* CuPd3Sb8 (R-3): r²SCAN palladium 4d occupation number per atom 9.2, occupied Pd 4d band center relative to the Fermi level -3.89 eV, copper 3d occupation number per atom 9.7, occupied Cu 3d band center relative to the Fermi level -3.73 eV, antimony 5s occupation number per atom 1.7, occupied Sb 5s band center relative to the Fermi level -9.29 eV
* Se6Ti2Zr (C2/m): r2SCAN+rVV10 zirconium 4d occupation number per atom 2.7, titanium 3d occupation number per atom 2.6, occupied Ti 3d band center relative to the Fermi level -2.99 eV, selenium 4p occupation number per atom 4.5, occupied Se 4p band center relative to the Fermi level -2.88 eV
* CGaZr2 MAX phase: r²SCAN zirconium 4d occupation number per atom 2.9, occupied Zr 4d band center relative to the Fermi level -2.35 eV, gallium 4s occupation number per atom 1.3, occupied Ga 4s band center relative to the Fermi level -5.62 eV, gallium 4p occupation number per atom 2.2, occupied Ga 4p band center relative to the Fermi level -1.74 eV
* C14H32B2MnO18 (P-1): r2SCAN+rVV10 carbon 2p occupation number per atom 2.6, occupied C 2p band center relative to the valence band maximum -5.65 eV, oxygen 2p occupation number per atom 4.9, occupied O 2p band center relative to the valence band maximum -5.71 eV
* ordered Ta0.25Nb0.75Mn2 (P1): r²SCAN tantalum 5d occupation number per atom 4.1, occupied Ta 5d band center relative to the Fermi level -2.06 eV, niobium 4d occupation number per atom 4.4, occupied Nb 4d band center relative to the Fermi level -1.99 eV, manganese 3d occupation number per atom 5.7, occupied Mn 3d band center relative to the Fermi level -2.86 eV
* FH4NO4SSn (P21/c): r2SCAN+rVV10 nitrogen 2p occupation number per atom 4.2, occupied N 2p band center relative to the valence band maximum -7.20 eV, hydrogen 1s occupation number per atom 0.4, occupied H 1s band center relative to the valence band maximum -7.37 eV, tin 5s occupation number per atom 1.7, occupied Sn 5s band center relative to the valence band maximum -2.89 eV
* ScSn2YZn2 (P63/mmc): r²SCAN tin 5s occupation number per atom 1.5, occupied Sn 5s band center relative to the Fermi level -8.09 eV, tin 5p occupation number per atom 3.6, occupied Sn 5p band center relative to the Fermi level -2.84 eV
* LiTl2MnBr6 (P21/c): r2SCAN+U+rVV10 thallium 6s occupation number per atom 2.0, occupied Tl 6s band center relative to the valence band maximum -3.28 eV, thallium 6p occupation number per atom 0.8, manganese 3d occupation number per atom 5.1, occupied Mn 3d band center relative to the valence band maximum -3.97 eV, bromine 4p occupation number per atom 5.4